Computed values

We ran HSE06 on r2SCAN geometries on a Zn atom (bonded to 4 O; 3.68 Å from the defect) at an O vacancy holding two H (charge 0; as two H on metals; the missing O was bonded to 1 Ga and 3 Zn; nearest metals Zn at 1.6 Å, Ga at 1.9 Å, Zn at 1.9 Å, Zn at 3.0 Å and Zn at 3.2 Å) in amorphous Ga-Zn oxide (Ga:Zn = 1:2) (remark: such values missed their lab check; a learned potential made the glass) and found that its C_Q(⁶⁷Zn) is 10.2 MHz. When an O atom (bonded to 1 Ga and 2 Zn; 3.59 Å from the defect) at interstitial H (charge +1; as a hydroxyl; nearest metals Zn at 2.4 Å, In at 2.5 Å, Zn at 2.8 Å, Zn at 2.9 Å and Ga at 3.2 Å) in low-density amorphous InGaZnO4 (4.75 g/cm³) is calculated with DFT-r2SCAN (remark: not checked against measurements; a learned potential made the glass; includes a lasting rearrangement of the glass; without the cell's charged background, about 0.2 eV higher per unit of positive charge; with the core hole its sign may differ), the O 1s binding energy shift without final-state effects, relative to the O average in the defect-free film is -0.04 eV and the change in the atom's initial-state O 1s binding energy on introducing the defect is 0.18 eV. We ran LAK on r2SCAN geometries on an O atom (bonded to 2 In and 2 Zn; 3.27 Å from the defect) at interstitial H (charge +1; as a hydroxyl; nearest metals Zn at 2.3 Å, In at 2.6 Å, In at 2.8 Å, In at 2.9 Å and Zn at 3.2 Å) in amorphous In-Zn oxide (In:Zn = 1:2) (remark: such values missed their lab check; a learned potential made the glass) and found that its ¹⁷O QCC (C_Q) is -1.14 MHz. When m-HfO2(001) with 7.6 bridging OH nm⁻², after Br substitution of 3.8 OH nm⁻² (simulation cell with a 1.05 nm² cross-section parallel to the surface) is calculated with r2SCAN+rVV10, the N_broken (back bonds, per cell) is 0.0. When the gas-phase reaction SnH3Ph → SnH2 + C6H6 is calculated with transition-state theory on ωB97M(2)//PBE0-D3(BJ) (remark: not checked against measurements), the lg(k∞/s⁻¹) at T = 200 °C is -11.9, the lg(k∞/s⁻¹) at T = 300 °C is -7.5 and the lg(k∞/s⁻¹) at T = 400 °C is -4.5. When an O vacancy with added 2 F (charge 0; 0.5 Å into the amorphous Al2O3 from the interface; nearest its centre are F at 0.9 Å, F at 1.4 Å and Al at 1.6 Å) in a stack of bilayer of a-Al2O3 on top of a-InGaZnO4 is calculated with PBEsol on HSE06 geometries (remark: atoms' shifts narrowly missed their lab check; one small model of the interface; includes a wider rearrangement of the stack; atoms move off their sites), the initial-state O 1s BE with the defect minus that without it, for one atom 2.8 Å from the defect center is 0.31 eV, the initial-state O 1s BE with the defect minus that without it, for one atom 2.9 Å from the defect center is 0.75 eV, the initial-state In 3d BE with the defect minus that without it, for one atom 3.0 Å from the defect center is 0.30 eV, the initial-state O 1s BE with the defect minus that without it, for one atom 3.0 Å from the defect center is 0.36 eV, the initial-state O 1s core-electron binding energy shift (ΔCEBE) induced by the defect on one atom lying 3.1 Å from its centre, the lower in value of 2 classes at that radius is 0.06 eV and the defect-induced O 1s core-level binding energy shift (initial-state approximation, single atom at 3.1 Å from the defect centre, higher-valued of 2 groups there) is 0.90 eV. When B on Si's site next to a vacancy of O in HfSiO4 in I41/amd (in its lowest form at each charge) is calculated with DFT-HSE06 (remark: not checked against measurements), the ΔV_rel (q = +2, EF = EV) is -1.2 Å^3 and the trace of the relaxation volume tensor for q = +2, EF at the CBM is 6.7 Å^3. When one He atom in hydrogenated amorphous silicon carbide (a-SiC:H, 42 at.% H, Si40C44H60 cell) (deepest energy well in a single cell, centered 2.89 Å from the closest atom of the undisturbed matrix, with a closest contact of 2.89 Å between He and H) is calculated with r2SCAN on r2SCAN+rVV10 geometries (remark: not checked against measurements; the glass is a bond-switching model), the binding energy of the dissolved species in the host (free gas as zero, negative if bound) is 0.00 eV. When a silicon–carbon divacancy in 4H-silicon carbide in P63mc, #186 (4H, q = -2, Si site (4 × C at 1.88–1.89 Å) + C site (4 × Si at 1.88–1.90 Å)) is calculated with DFT-r2SCAN (remark: such values missed their lab check; the frozen core may make Si's shifts 10 to 20% too large), the Si 2p BE(defective) − BE(pristine), initial state only, 2-atom mean for the lower-valued of 2 kinds of site at 2.4 Å from the defect centre is -0.01 eV, the initial-state ΔEB(Si 2p) w.r.t. perfect crystal (one atom at r = 2.4 Å from defect center, higher-valued of 2 site types at this r) is 0.04 eV, the Si 2p BE(defective) − BE(pristine), initial state only, 3-atom mean for the lower-valued of 2 kinds of site at 3.2 Å from the defect centre is -1.21 eV, the mean Si 2p BE shift vs. defect-free bulk in the initial-state approximation (3 atoms 3.2 Å from the defect centre, higher-valued of 2 groups at this distance) is -1.14 eV and the Si 2p core-electron binding energy shift ΔCEBE referenced to defect-free bulk (initial-state model, mean of 3 atoms at a distance of 3.8 Å from the defect centre) is -1.18 eV. We ran harmonic transition-state theory on rev-vdW-DF2 on the Langmuir–Hinshelwood reaction between Al(N(CH3)2)2* and RhF6* yielding Al(N(CH3)2)2F* and RhF5* on the Al/Rh-terminated RhAl(110) slab (remark: this method missed its lab check on barriers; the path may rise further; only an estimate, as no saddle converged; further bonds break past the saddle) and found that its log₁₀(k_−1/s⁻¹), reverse step, per site with θ = 1 for each reacting adsorbate, T = 300 °C is -23.6. We ran harmonic transition-state theory on rev-vdW-DF2 on the reaction Zr(CH3)* → Zr* + CH3* on Si-terminated ZrSi2(021) (axes c < a < b) (remark: this method missed its lab check on barriers; an earlier saddle may be higher) and found that its log10 of the forward rate constant in s⁻¹ at 200 °C is 9.0, its log10 of the forward rate constant in s⁻¹ at 300 °C is 9.4, its log10 of the forward rate constant in s⁻¹ at 400 °C is 9.7 and its log₁₀(k_−1/s⁻¹), reverse step, per site with θ = 1 for each reacting adsorbate, T = 300 °C is 7.2. We ran r2SCAN ΔSCF on r2SCAN+rVV10 geometries on a surface Ta atom (bonded to 5 N, and to F and C of the adsorbate; 0.1 Å below the adsorbate-free surface's top heavy atom) beside reacted hexafluorobutadiene (split into C4F2 (on N and Ta) and 4 × F (on Ta)) on distorted, bare (100) slab of cubic TaN (θ = 0.65 nm⁻²) (remark: its lab check passed, but had no case like this; the thin slab distorts; the surface is metastable, as it has a lower form; the slab is probably too thin, so it may be 0.4 eV off; its calibration, in a metal, may not carry over; other products may be lower) and found that its Ta 4f7/2 binding energy (referenced to the Fermi level, calibrated to one measured line) is 25.06 eV. We ran HSE06 (relaxed in HSE06) on an interstitial O2 in amorphous InGaZnO_x (In:Ga:Zn = 3:2:1) (cavity-adjacent position occupied in the 0 charge state by spin-triplet O2, both O atoms uncoordinated by metal, εF at the CBM, chemical potential taken from O2 gas) (remark: a learned potential made the glass; not checked against measurements, and a related check on crystals missed; without dispersion; one site in one model) and found that its defect formation energy, q = 0 is 1.49 eV, its defect formation energy, q = -1 is 0.83 eV and its defect formation energy, q = -2 is 0.39 eV. When interstitial H near the a-Al2O3/a-InGa3Zn2O8 interface (d = 4.0 Å from interface 1 into a-InGa3Zn2O8, bonding: 1 O (q = +1), 1 Ga + 1 Zn (q = -1)) is calculated with HISS (remark: one site in one model; shallow levels aren't counted), the equilibrium charge state over the entire bandgap of amorphous InGa3Zn2O8 is 1 e. When the reaction of adsorbed NH3 with adsorbed F to give adsorbed NH2 and adsorbed HF on Mo(321) pre-covered with 7.2 F atoms per nm² (1.11 nm² of surface per periodic cell) is calculated with r2SCAN+rVV10//rev-vdW-DF2 (remark: the same calculation in rev-vdW-DF2 missed its lab check on clean surfaces' barriers), the energy barrier measured from the isolated adsorbed reactants is 1.47 eV and the transition-state energy relative to that on the clean surface, both referenced to the gas phase is 0.77 eV. We ran optB88-vdW//rev-vdW-DF2 on hydrogen adatom layer on the silicon-terminated (112) surface of the tetragonal polymorph of WSi2 (1.24 nm² of surface per periodic cell) (remark: not checked against measurements) and found that its E_f per adsorbate at 0.8 nm⁻² (average, referenced to H2(g)) is -0.58 eV, its E_f per adsorbate at 2.4 nm⁻² (average, referenced to H2(g)) is -0.55 eV, its E_f per adsorbate at 4.8 nm⁻² (average, referenced to H2(g)) is -0.47 eV, its E_f per adsorbate at 7.2 nm⁻² (average, referenced to H2(g)) is -0.42 eV, its E_f per adsorbate at 9.6 nm⁻² (average, referenced to H2(g)) is -0.40 eV and its E_f per adsorbate at 12.1 nm⁻² (average, referenced to H2(g)) is -0.27 eV.